Calculated properties

compound, space group, system, method, remark, result
diamond (C), -, "substitutional platinum impurity, charge +1, spin 1/2, about C3v symmetry, nucleus: C with 3 C at 1.50 Å and 1 Pt at 1.86 Å, with the most spin", r²SCAN on HSE06 geometries, in a test radical the isotropic part was over 25% off the all-electron value, ¹³C isotropic hyperfine parameter a_iso 82.0 MHz; ¹³C anisotropic hyperfine parameter b (A∥ = a + 2b) 47.6 MHz
4H-SiC, No. 186, "silver incorporated on the silicon sublattice, 4H polytype, charge +1, spin 1, on the hexagonal site of Si, about C1 symmetry, nucleus: C with 3 Si at 1.85 to 1.86 Å and 1 Ag at 2.15 Å, with the most spin, mean of 2 alike", HSE06 hybrid DFT, -, ¹³C isotropic hyperfine parameter a_iso 22.3 MHz; ¹³C anisotropic hyperfine parameter b (A∥ = a + 2b) 20.5 MHz; net unpaired spin inside the atomic Voronoi polyhedron 0.448 electrons; atomic s spin population ρ_s (PAW sphere) 0.015 electrons; atomic p spin population ρ_p (PAW sphere) 0.239 electrons